compound & space group & method & energy relative to the composition-weighted average of K2NaLiTe2 and Rb2NaLiTe2 in their P-4m2 forms [meV/atom] \\
\hline
Li2Na2K3RbTe4 & Fmm2 & DFT-PBEsol & 1.832 \\